Simulation summary

We ran DFT (r2SCAN) on Al on Ru's site in a stack of amorphous HfO2 between Ru(0001) electrodes (outermost electrode layer at interface 1, site coordinated by 1 Hf + 9 Ru, 10.5×10¹³ cm⁻²) (remark: one site in one model; not checked against measurements) and found that its formation energy at the electrode's Fermi level, against fcc Al and hcp Ru is -1.19 eV.

When an O vacancy in a stack of amorphous HfO2 between TiN(001) electrodes with 5.2 more O per nm² (7.8 Å from the electrode's outer plane at interface 1, in the amorphous HfO2, at a site bonded to 4 Hf, 8.6×10¹³ per cm²) is calculated with hybrid DFT (HSE06) (remark: one site in one model; the defect moves or rebonds away from this site; includes another atom's leaving its site; includes a wider rearrangement of the stack; a lone defect's would differ; not checked against measurements), the defect formation energy for electrons exchanged with the electrode Fermi level, with respect to O₂ molecules is 1.92 eV, the electrode scavenging energy for this O, substituting an interior N that is pushed to or towards the interface, negative if favorable is 2.59 eV and the ΔE_seg of O from this site to the nearer interface (negative = favourable) is 0.37 eV.

When a vacancy on an N site in a TiN(001)/a-ZrO₂/TiN(001) stack enriched by 5.2 O atoms per square nanometre (at interface 1, in the electrode monolayer next to the oxide, with 5 Ti–defect bonds, 8.6×10¹³ cm⁻²) is calculated with hybrid DFT (HSE06) (remark: one site in one model; the defect moves or rebonds away from this site; includes another atom's leaving its site; includes a wider rearrangement of the stack; not checked against measurements), the defect formation energy for electrons exchanged with the electrode Fermi level, with respect to N₂ molecules is -1.32 eV.

When interstitial H in a heterostructure of monoclinic HfO₂(001) between Ti₃AlC(001) electrodes (interface 1, 1.8 Å from the electrode's surface plane, 7.5×10¹³ /cm²) is calculated with LAK (remark: one site in one model; not checked against measurements), the defect formation energy for electrons exchanged with the electrode Fermi level, with respect to H₂ molecules is -0.57 eV.

We ran DFT (PBEsol) on interstitial N in a stack of orthorhombic Hf0.5Zr0.5O2 between TiN(111) electrodes with 5.6 more O per nm² (interface 1, 1.5 Å from the electrode's surface plane, 6.3×10¹³ /cm²) (remark: one site in one model; the defect moves or rebonds away from this site; not checked against measurements) and found that its defect formation energy for electrons exchanged with the electrode Fermi level, with respect to N₂ molecules is -2.69 eV.

When hydrogen interstitial in an amorphous HfO₂ capacitor stack with Pt(111) electrodes (interface 1, 1.9 Å from the electrode's surface plane, 9.9×10¹³ /cm²) is calculated with DFT (PBEsol) (remark: one site in one model; not checked against measurements), the defect formation energy for electrons exchanged with the electrode Fermi level, with respect to H₂ molecules is -1.00 eV.

We ran LAK on a vacancy on an O site in a stack of m-HfO₂(010) with Mo(110) electrodes on both sides (1.6 angstrom from the electrode's outer atomic plane at interface no. 1, bonding partners 2 Hf and 2 Mo, 9.4×10¹³ per square centimetre) (remark: one site in one model; not checked against measurements) and found that its defect formation energy for electrons exchanged with the electrode Fermi level, with respect to O₂ molecules is 4.64 eV, its oxygen scavenging energy of this site, with the O ending as an interstitial in the electrode interior (negative = favorable) is 4.03 eV and its ΔE_seg of O from this site to the nearer interface (negative = favourable) is 0.00 eV.

We ran LAK on the Al_Si substitution in the Ru(0001)/amorphous SiO₂/Ru(0001) sandwich containing 1.1 extra O per nm² (amorphous SiO₂ region, 8.4 Å away from the last atomic plane of the electrode at interface 1, bonded to 4×O, 10.5×10¹³ cm⁻²) (remark: one site in one model; a lone defect's would differ; not checked against measurements) and found that its formation energy at the electrode's Fermi level (against fcc Al and Si) is 0.52 eV.

When interstitial H in a stack of amorphous Al2O3 between Mo(110) electrodes (9.0 Å from the electrode's outer plane at interface 2, in the amorphous Al2O3, 8.9×10¹³ per cm²) is calculated with DFT (r2SCAN) (remark: one site in one model; a lone defect's would differ; only one void was searched; not checked against measurements), the defect formation energy for electrons exchanged with the electrode Fermi level, with respect to H₂ molecules is 0.38 eV.

When a vacancy on an N site in a TiN(001)/a-Al₂O₃/TiN(001) stack enriched by 5.2 O atoms per square nanometre (electrode side of interface 1, 4.3 Å from the interface, 6 Ti neighbours, 8.6×10¹³ /cm²) is calculated with LAK (remark: one site in one model; not checked against measurements), the defect formation energy for electrons exchanged with the electrode Fermi level, with respect to N₂ molecules is 3.11 eV.

We ran DFT (PBEsol) on interstitial H in a stack of amorphous HfO2 and amorphous SiO2 between TiN(001) electrodes with 1.7 more O per nm² (1.0 Å from the electrode's outer plane at interface 1 (with the amorphous HfO2), 8.6×10¹³ per cm²) (remark: one site in one model; its own relaxation would lower it; not checked against measurements) and found that its defect formation energy for electrons exchanged with the electrode Fermi level, with respect to H₂ molecules is 0.12 eV.

We ran LAK on oxygen interstitial in an amorphous HfO₂ capacitor stack with W(110) electrodes (interface 1, 1.2 Å from the electrode's surface plane, 8.8×10¹³ /cm²) (remark: one site in one model; includes a wider rearrangement of the stack; not checked against measurements) and found that its defect formation energy for electrons exchanged with the electrode Fermi level, with respect to O₂ molecules is -4.30 eV.

We ran DFT (PBEsol) on substitutional O on the N site in the TaN(001)/m-HfO₂(001)/TaN(001) metal–insulator–metal stack (electrode side of interface 1, 4.3 Å from the interface, 6 Ta neighbours, 7.5×10¹³ /cm²) (remark: one site in one model; includes a wider rearrangement of the stack; not checked against measurements) and found that its formation energy with EF at the electrode Fermi level, relative to O₂ and N₂ molecules is -1.03 eV.

When interstitial H in a stack of orthorhombic Hf0.5Zr0.5O2 between W(001) electrodes (1.5 Å from the electrode's outer plane at interface 2, 7.5×10¹³ per cm²) is calculated with DFT (r2SCAN) (remark: one site in one model; not checked against measurements), the defect formation energy for electrons exchanged with the electrode Fermi level, with respect to H₂ molecules is -0.86 eV.

We ran LAK on N-for-O substitution in the TaN(001)/a-Al₂O₃/TaN(001) stack (2.1 angstrom from the electrode's outer atomic plane at interface no. 1, bonding partners 2 Al and 1 Ta, 8.0×10¹³ per square centimetre) (remark: one site in one model; not checked against measurements) and found that its formation energy with EF at the electrode Fermi level, relative to N₂ and O₂ molecules is 2.67 eV.

When the La_Si substitution in the Mo(110)/amorphous SiO₂/Mo(110) sandwich containing 1.8 extra O per nm² (amorphous SiO₂ region, 3.9 Å away from the last atomic plane of the electrode at interface 1, bonded to 4×O, 8.9×10¹³ cm⁻²) is calculated with DFT (PBEsol) (remark: one site in one model; the defect moves or rebonds away from this site; includes a wider rearrangement of the stack; not checked against measurements), the formation energy at the electrode's Fermi level (against double hcp La and Si) is -3.68 eV.